First-principles data

Calculations on the (001) surface of FeDySi (P4/nmm) with r²SCAN yield a γ_surf of 0.84 J/m².
Calculations on the (001) surface of FeB-type zirconium monogermanide with r²SCAN yield a γ_surf of 1.41 J/m².